formula; space group; system; method; remark; minimum Griffith mode-I fracture toughness over crack-front directions [MPa m^0.5]; mode I critical stress intensity factor from the Griffith criterion, maximized over crack-front directions [MPa m^0.5]
tetragonal O2Ti; #136; cleavage along the (001) plane, rutile phase; r²SCAN; "this method missed its lab check; may depend on the slab's thickness; leaves out plastic flow and lattice trapping"; 1.07; 1.11